the reaction MoF6* → MoF5* + F* on Mo(110) precovered with 10.7 F per nm², 1.12 nm² cell
functional: harmonic transition-state theory on optB88-vdW//rev-vdW-DF2
remark: the same calculation in rev-vdW-DF2 missed its lab check on clean surfaces' barriers; the layer has a lower arrangement that the search missed; the layer rearranges into a higher form than its reference, and a lower one may exist; any barrier to entering the layer is left out; DFT didn't follow the whole path; may be too fast, as any rise to the separated fragments isn't counted
log10 of the reactive sticking probability at 300 °C, assuming no blocking by the layer: 0.0

reaction Ru(tmm)(CO)3* → Ru(tmm)(CO)2* + CO* on Ru(0001) precovered with 7.5 H per nm², 1.59 nm² cell, tmm: trimethylenemethane
functional: harmonic transition-state theory on r²SCAN+rVV10//rev-vdW-DF2
remark: the same calculation in rev-vdW-DF2 missed its lab check on clean surfaces' barriers; no saddle, as the path falls straight to the products; may be too fast, as any rise to the separated fragments isn't counted
log10 of the reactive sticking probability at 300 °C, assuming no blocking by the layer: 0.0